{"compound": "Cu2 Se3 Si1 Te1 Zn1", "space_group": "Cm, #8", "method": "Boltzmann equation in r2SCAN", "relative coherence contribution to the lattice thermal conductivity at 300 K (BTE, r2SCAN) [%]": 2.03, "κ_L anisotropy (max/min) at 300 K from the r²SCAN phonon BTE": 1.14, "smallest eigenvalue of the κ_L tensor at 300 K (r2SCAN-BTE) [W/mK]": 5.02, "average frequency-normalised phonon linewidth at 300 K (Boltzmann transport, r2SCAN) [%]": 2.07, "direction-averaged lattice contribution to the thermal conductivity at 300 K from Boltzmann transport theory at the r2SCAN level [W/mK]": 5.31, "mean phonon thermal conductivity κ_ph at 300 K and 20 nm grain size calculated with the r2SCAN functional [W/mK]": 1.32}